Simulation summary

formula	symmetry	system	method	remark	surface formation energy [J/m^2]
lanthanum nickel sulfide La2Ni2S	R-3m, no. 166	(01-18) facet	DFT (r2SCAN)	-	1.0
titanium beryllium silicide TiBeSi	Pnma, no. 62	(013) facet	DFT (r2SCAN)	-	2.1
beta-molybdenum digermanide (101)	-	-	r2SCAN+rVV10	-	1.9
Y2RuIr intermetallic	P4/mmm, no. 123	(113) facet	DFT (r2SCAN)	-	1.8
nickel gallium aluminum silicide Ni3GaAlSi4	Imm2, no. 44	(051) facet, nonmagnetic calculation	DFT (r2SCAN)	-	1.6
K2PtTe2	Immm	(010) surface	r2SCAN+rVV10	-	0.5
Ge3MgO9Ti (2-1-13)	R-3, no. 148	-	DFT (r2SCAN)	-	1.2
AsSiTi (001)	P4/nmm, no. 129	-	DFT (PBEsol)	-	1.0
CdPoO3	R-3	(01-12) surface	DFT (r2SCAN)	-	0.5
radium hafnium oxide RaHfO3	Pm-3m, no. 221	(211) facet	DFT (r2SCAN)	-	1.4
Li7MgBi	P3m1	(11-20) surface	r2SCAN+rVV10	-	0.6
PRhSi (011)	Pmn21, no. 31	-	DFT (r2SCAN)	-	1.5
rubidium niobium oxide Rb3NbO4	P213, no. 198	(111) facet	DFT (r2SCAN)	may be polar	0.3
MgCdIn2I6	P21/m	(10-3) surface	r2SCAN+rVV10	-	0.2
In8Ge6O20(BO4)(PO4)	P1	(10-1) surface	DFT (r2SCAN)	-	1.1
kappa-phase GeHf9Mo4 (21-30)	-	-	DFT (r2SCAN)	-	2.2
sodium aluminum selenide NaAlSe2	I4/mcm, no. 140	(110) facet, another termination	DFT (r2SCAN)	may be polar	0.9
AlBeCuHgTe4 (102)	I-4, no. 82	-	r2SCAN+rVV10	-	0.5
ZrNi3Zn9 intermetallic	C2/m, no. 12	(011) facet, nonmagnetic calculation	DFT (r2SCAN)	-	1.5
CeMgZr3N6	P21/m	(010) surface	DFT (r2SCAN)	may be polar	1.8
magnesium cadmium sulfide MgCdS2	R32, no. 155	(12-32) facet	DFT (r2SCAN)	-	0.4
rubidium gadolinium scandium oxide Rb5Gd2Sc3O10	Cmcm, no. 63	(100) facet	r2SCAN+rVV10	-	1.0
ZnGaAlTeSe3	P1	(101) surface	r2SCAN+rVV10	-	0.6
Ir2S3Si (001)	Pc, no. 7	-	r2SCAN+rVV10	-	1.6
Zr4Fe3RuGe4	P-42m	(001) surface	DFT (r2SCAN)	-	1.7
tantalum sulfide Ta3S2	Aem2, no. 39	(010) facet	r2SCAN+rVV10	-	0.4
LaNi2Ir3 intermetallic	P6/mmm, no. 191	(10-11) facet, nonmagnetic calculation	DFT (r2SCAN)	-	2.2
Nb3Ni6Al2 intermetallic	Im-3m, no. 229	(210) facet, nonmagnetic calculation	DFT (r2SCAN)	-	2.5
CaCu4Zn5In2 intermetallic	P4/mbm, no. 127	(102) facet	DFT (r2SCAN)	-	1.1
manganese iron nitride Mn2FeN3	C2/c, no. 15	(130) facet	DFT (r2SCAN)	-	1.2
sodium protactinium oxide NaPaO3	R3c, no. 161	(01-12) facet	r2SCAN+rVV10	may be polar	1.4
C27Ca27PdSe8 (20-21)	P-6m2, no. 187	-	DFT (r2SCAN)	may be polar	0.9